Simulation summary

Q: What does HSE12+SOC give for trigonal Ti3Ta2NbC6 (P-3m1, no. 164)?
A: The near-Fermi-level density of states (DOS, window half-width ≈ 0.4 eV) is 0.224 states/eV per atom.

Q: What does HSE06 hybrid DFT give for trigonal GaB2N2As (P3m1, no. 156) (on the lattice of GaB2N2P)?
A: The near-Fermi-level density of states (DOS, window half-width ≈ 0.4 eV) is 0.096 states/eV per atom.

Q: What does DFT (PBEsol) give for monoclinic Nb2VAl3 (C2/m, no. 12)?
A: The near-Fermi-level density of states (DOS, window half-width ≈ 0.4 eV) is 0.591 states/eV per atom, the Hill shear modulus is 69.73 GPa, the modulus of elasticity (Hill average) is 181.8 GPa, the highest zone-center phonon frequency of the computed cell is 330.6 cm^-1, the Poisson's ratio ν_H in the Hill approximation is 0.303 and the polycrystalline P-wave velocity is 6.617 km/s.

Task: estimate the HSE06 hybrid DFT result for triclinic ordered Hf0.5Zr1.5Sb (P1, no. 1).
Answer: near-Fermi-level density of states (DOS, window half-width ≈ 0.4 eV) 0.510 states/eV per atom and excess enthalpy over a mechanical mixture of I4/mmm Zr2Sb and I4/mmm Hf2Sb -1.757 meV atom⁻¹

Task: estimate the r2SCAN+rVV10 result for trigonal Ba3FeBi2O9 (P-3m1, no. 164).
Answer: near-Fermi-level density of states (DOS, window half-width ≈ 0.4 eV) 0.083 states/eV per atom, spin polarization near the Fermi level -22.34 % and largest atomic spin magnetic moment 3.872 Bohr magnetons

Task: estimate the BLYP result for AgSbSe3 (Cmcm).
Answer: near-Fermi-level density of states (DOS, window half-width ≈ 0.4 eV) 0.256 states/eV per atom

Task: estimate the r2SCAN meta-GGA result for orthorhombic V6Cu3Ag (Amm2, no. 38).
Answer: near-Fermi-level density of states (DOS, window half-width ≈ 0.4 eV) 0.749 states/eV per atom, highest zone-center phonon frequency of the computed cell 313.1 cm^-1 and excess enthalpy over a mechanical mixture of I4/mmm V3Ag2 and I4/mmm V3Cu2 31.86 meV atom⁻¹

Task: estimate the SCAN+rVV10 result for orthorhombic ordered CaCuAs0.5Sb0.5 (Amm2, no. 38).
Answer: near-Fermi-level density of states (DOS, window half-width ≈ 0.4 eV) 0.234 states/eV per atom

Q: What does HISS give for orthorhombic TaNb2Hg6In3 (Cmmm, no. 65) (on the lattice of TaNb2Au6In3)?
A: The near-Fermi-level density of states (DOS, window half-width ≈ 0.4 eV) is 0.464 states/eV per atom.

Q: What does BLYP give for HfZr2Pt3Zn3 (Amm2)?
A: The near-Fermi-level density of states (DOS, window half-width ≈ 0.4 eV) is 0.636 states/eV per atom.

Q: What does r2SCAN meta-GGA give for orthorhombic La4CdNiO4 (Cmmm, no. 65)?
A: The near-Fermi-level density of states (DOS, window half-width ≈ 0.4 eV) is 0.473 states/eV per atom and the highest zone-center phonon frequency of the computed cell is 505.4 cm^-1.

Q: What does vdW-DF3-opt1 give for tetragonal BePbSb2 (I-42d, no. 122)?
A: The near-Fermi-level density of states (DOS, window half-width ≈ 0.4 eV) is 0.182 states/eV per atom.

Task: estimate the r2SCAN meta-GGA result for monoclinic La6AsP3Se2 (C2, no. 5) (+1.6% biaxial strain in the (100) plane).
Answer: near-Fermi-level density of states (DOS, window half-width ≈ 0.4 eV) 0.343 states/eV per atom, E(ε) − E(0) 5.401 meV atom⁻¹ and mean biaxial stress (tension positive) 1.879 GPa

Task: estimate the DFT (PBEsol) result for Ru2Rh4In5Ga (I4mm).
Answer: near-Fermi-level density of states (DOS, window half-width ≈ 0.4 eV) 0.427 states/eV per atom

Q: What does DFT-LDA give for Mg2TiAl (F222)?
A: The near-Fermi-level density of states (DOS, window half-width ≈ 0.4 eV) is 1.179 states/eV per atom and the largest atomic spin magnetic moment is 0.000 Bohr magnetons.

Task: estimate the r2SCAN meta-GGA result for Ti6Cd2Cu (Fmmm).
Answer: near-Fermi-level density of states (DOS, window half-width ≈ 0.4 eV) 0.784 states/eV per atom and highest zone-center phonon frequency of the computed cell 283.5 cm^-1

Q: What does r2SCAN meta-GGA give for L12 VPt3?
A: The near-Fermi-level density of states (DOS, window half-width ≈ 0.4 eV) is 0.877 states/eV per atom, the spin polarization near the Fermi level is 57.80 % and the largest atomic spin magnetic moment is 1.760 Bohr magnetons.
As measured, VPt3 (phase not stated) has an ordered moment of 1 μB (for V, 1.7 K, atomically ordered).

Task: estimate the HSE06 hybrid DFT result for cubic MnGa12 (Im-3, no. 204).
Answer: near-Fermi-level density of states (DOS, window half-width ≈ 0.4 eV) 0.345 states/eV per atom, spin polarization near the Fermi level -7.87 % and largest atomic spin magnetic moment 4.133 Bohr magnetons

Task: estimate the rev-vdW-DF2 result for Zr2VCr (R-3m).
Answer: near-Fermi-level density of states (DOS, window half-width ≈ 0.4 eV) 1.464 states/eV per atom, spin polarization near the Fermi level -25.21 % and largest atomic spin magnetic moment 1.724 Bohr magnetons

Task: estimate the DFT (PBEsol) result for InSb-IV (Cmcm, no. 63).
Answer: near-Fermi-level density of states (DOS, window half-width ≈ 0.4 eV) 0.379 states/eV per atom

Task: estimate the LDA (VWN) result for orthorhombic LaAg2Si2 (Fmmm, no. 69).
Answer: near-Fermi-level density of states (DOS, window half-width ≈ 0.4 eV) 0.278 states/eV per atom

Q: What does HSE12 give for tetragonal Sc3Co2Pd (P4/mmm, no. 123)?
A: The near-Fermi-level density of states (DOS, window half-width ≈ 0.4 eV) is 0.334 states/eV per atom, the spin polarization near the Fermi level is 35.82 % and the largest atomic spin magnetic moment is 1.629 Bohr magnetons.

Q: What does TM give for trigonal Mo2Sn2PtS10 (P-3m1, no. 164)?
A: The near-Fermi-level density of states (DOS, window half-width ≈ 0.4 eV) is 0.278 states/eV per atom, the spin polarization near the Fermi level is -2.62 % and the largest atomic spin magnetic moment is 0.108 Bohr magnetons.

Q: What does r2SCAN meta-GGA give for rhombohedral Ba2Pt (R-3m, no. 166)?
A: The near-Fermi-level density of states (DOS, window half-width ≈ 0.4 eV) is 0.617 states/eV per atom.

Task: estimate the r2SCAN meta-GGA result for hexagonal Ir2PbGe (P-6m2, no. 187) (remark: doubtful).
Answer: near-Fermi-level density of states (DOS, window half-width ≈ 0.4 eV) 0.408 states/eV per atom

Q: What does SG4 give for Sr3Ca3CoCu2Al3 (Cm) (at 2 GPa)?
A: The near-Fermi-level density of states (DOS, window half-width ≈ 0.4 eV) is 0.865 states/eV per atom.

Task: estimate the r2SCAN+rVV10 result for Nb2MoRu9 (P-3m1).
Answer: near-Fermi-level density of states (DOS, window half-width ≈ 0.4 eV) 1.001 states/eV per atom and excess enthalpy over a mechanical mixture of Pm-3m NbRu3 and Pm-3m MoRu3 -1.914 meV atom⁻¹

Q: What does WC give for cubic Co3Ge (Pm-3m, no. 221)?
A: The near-Fermi-level density of states (DOS, window half-width ≈ 0.4 eV) is 1.630 states/eV per atom, the spin polarization near the Fermi level is -63.93 % and the largest atomic spin magnetic moment is 1.061 Bohr magnetons.

Q: What does HSE06 hybrid DFT give for cubic Nb6RhPt (Pm-3, no. 200)?
A: The near-Fermi-level density of states (DOS, window half-width ≈ 0.4 eV) is 0.693 states/eV per atom.

Task: estimate the AM05+U result for orthorhombic BaRuIrGe2 (F222, no. 22).
Answer: near-Fermi-level density of states (DOS, window half-width ≈ 0.4 eV) 0.393 states/eV per atom

Task: estimate the BLYP result for monoclinic Y6CN2O3 (C2/m, no. 12).
Answer: near-Fermi-level density of states (DOS, window half-width ≈ 0.4 eV) 0.219 states/eV per atom and excess enthalpy over a mechanical mixture of R-3m Y2NO and R-3m Y2CO -28.75 meV atom⁻¹

Task: estimate the DFT-LDA result for tetragonal ScTiZr6Cu4 (I4mm, no. 107) (+2.4% biaxial strain in the (001) plane, other dimensions held).
Answer: near-Fermi-level density of states (DOS, window half-width ≈ 0.4 eV) 0.811 states/eV per atom